LAK on r2SCAN geometries predicts that an O atom (bonded to 2 In and 1 Zn; 2.42 Å from the defect) at an O vacancy (charge +2; the missing O was bonded to 1 In, 1 Ga and 1 Zn; nearest metals In at 2.2 Å, Zn at 2.2 Å, Ga at 2.8 Å, Zn at 3.1 Å and In at 3.5 Å) in low-density a-InGaZnO$_{4}$ model with ρ = 5.24 g·cm⁻³ (remark: such values missed their lab check; a learned potential made the glass; includes a lasting rearrangement of the glass) has a C_Q (e²qQ/h) of ¹⁷O of -4.82 MHz.